Computed values

formula & space group & case & functional & result & expt. \\
\hline
Zr3TeSe5 & P31m & - & rVV10 & wavenumber of the lowest-lying optical phonon at the Brillouin zone centre (negative if imaginary) 61.04 cm⁻¹ & - \\
LiN$_{3}$ (lithium azide) & No. 166 & - & DFT (PBEsol) & volume 11 A^3/atom & - \\
CrF3 & R-3c & - & DFT (r2SCAN) & formation energy -3.1 eV atom⁻¹ & formation enthalpy = -1159 kJ/mol (hexagonal, 298 K) \\
Sn$_{2}$Ge$_{5}$C & No. 35 & - & GFN1-xTB (tight binding) & bulk modulus K 74 GPa & - \\
BaIrRhC$_{2}$ & No. 119 & - & DFT (PBEsol) & DOS near E$_{F}$ (about ±0.2 eV) 0.206 states/eV per atom; VRH shear modulus G 61.60 GPa; isotropic Young's modulus in the Voigt–Reuss–Hill (VRH) scheme 160.4 GPa; elastic stiffness coefficient c$_{11}$ 281.7 GPa; elastic stiffness coefficient c$_{12}$ 172.8 GPa; elastic stiffness coefficient c$_{13}$ 50.58 GPa & - \\
TaCu2 & Fmmm & - & DFT (r2SCAN) & formation energy 0.1 eV atom⁻¹ & - \\
Ca$_{4}$SeTe$_{3}$ & No. 65 & +3% [010] uniaxial strain, lateral dimensions fixed & DFT (r2SCAN) & E(ε) − E(0) 7.281 meV/atom; uniaxial tensile stress (negative in compression) 2.365 GPa & - \\
SrCaMgS$_{3}$ & No. 15 & - & hybrid DFT (HSE06) & calculated minimum direct band gap 4.088 eV & - \\